DFT results

Crystal & System & Method & Result \\
\hline
first TS in the Si-Ge bond-breaking reaction of HF2⁻(aq) with the SiGe model cluster SiH(GeH3)2-GeH3 & 3 further explicit waters, etchant at 1 mol/L, associative path; at this point: Si-F forms and 2 H transfers & B3LYP-D4/C-PCM & d(Si–Ge) for the bond to the leaving group 2.388 Å; magnitude of the imaginary vibrational frequency 164 cm-1; forming Si–F bond distance 2.151 Å; bond angle between the attacking and departing groups 87 deg \\
first transition state encountered when liquid water cleaves the Si-Ge bond of SiF3-GeH3 (a cluster representing SiGe) & 3 further explicit waters, in pure water, associative path; at this point: Si-O forms and H transfer & B3LYP-D4/C-PCM & d(Si–Ge) for the bond to the leaving group 2.387 Å; magnitude of the imaginary vibrational frequency 174 cm-1; forming Si–O bond distance 2.294 Å; bond angle between the attacking and departing groups 177 deg \\
second transition state for Si–Ge bond breaking in SiGe etching by liquid water (cluster model SiH2(OH)-GeH3) & 3 further explicit waters, in pure water, associative path; at this point: Si-Ge breaks & B3LYP-D4/C-PCM & d(Si–Ge) for the bond to the leaving group 2.878 Å; magnitude of the imaginary vibrational frequency 52 cm-1 \\
TS2 structure for aqueous-phase Si–Ge scission of Si(GeH3)(OH)2-GeH3 (a molecular model of SiGe) by the HF2⁻ anion & no further explicit waters, etchant at 1 mol/L, associative path; at this point: Si-Ge breaks & B3LYP-D4/C-PCM & d(Si–Ge) for the bond to the leaving group 3.213 Å; magnitude of the imaginary vibrational frequency 64 cm-1 \\
the third transition state in the aqueous cleavage of the Si-Ge bond of SiHF2-GeH3 (a cluster model of SiGe) by OH⁻ & 3 further explicit waters, etchant at 1 mol/L, associative path; at this point: H transfer & B3LYP-D4/C-PCM & d(Si–Ge) for the bond to the leaving group 4.209 Å; magnitude of the imaginary vibrational frequency 546 cm-1 \\
the first transition state in the aqueous cleavage of the Si-Ge bond of SiH2(OH)-Ge(SiH3)3 (a cluster model of SiGe) by HF & 3 further explicit waters, etchant at 1 mol/L, associative path; at this point: Si-F forms and 2 H transfers & B3LYP-D4/C-PCM & d(Si–Ge) for the bond to the leaving group 2.419 Å; magnitude of the imaginary vibrational frequency 502 cm-1; forming Si–F bond distance 1.926 Å; bond angle between the attacking and departing groups 86 deg \\
second transition state in the aqueous oxidation of the Si-Ge bond of Si(GeH3)(OH)2-GeH3 (a cluster model of SiGe) by peracetic acid with HF & 3 further explicit waters, etchant at 1 mol/L, its parts already together, multistep oxidation; at this point: Ge-O forms, Si-Ge breaks and O-O breaks & B3LYP-D4/C-PCM & d(Si–Ge) for the bond to the leaving group 2.461 Å; magnitude of the imaginary vibrational frequency 372 cm-1 \\
first intermediate in the aqueous cleavage of the Si-Ge bond of Si(GeH3)3-GeH3 (a cluster model of SiGe) by F⁻ & 3 further explicit waters, etchant at 1 mol/L, associative path; at this point: adduct & B3LYP-D4/C-PCM & d(Si–Ge) for the bond to the leaving group 2.395 Å; internuclear separation R(Si–F) of the new bond 1.866 Å; entering group–reaction centre–leaving group bond angle 91 deg \\
second intermediate in the aqueous cleavage of the Si-Ge bond of Si(OSiH3)2(GeH3)-GeH3 (a cluster model of SiGe under its native oxide) by HF2⁻ & 3 further explicit waters, etchant at 1 mol/L, associative path; at this point: with the bond broken and a new group on the center & B3LYP-D4/C-PCM & d(Si–Ge) for the bond to the leaving group 4.129 Å; internuclear separation R(Si–F) of the new bond 1.626 Å; entering group–reaction centre–leaving group bond angle 169 deg \\